Simulation summary

Task: estimate the DFT (PBEsol) result for W7Cu in C2/m.
Answer: lowest optical phonon at the zone centre (negative if imaginary) 73.72 cm⁻¹, electron-phonon coupling constant λ 0.323 and electrons' mean free path at 300 K 9.409 nm

Q: What does PET-OMAD-S (machine-learned potential) give for Pb3CdS2Se2 in R3m?
A: The lowest optical phonon at the zone centre (negative if imaginary) is 38.14 cm⁻¹.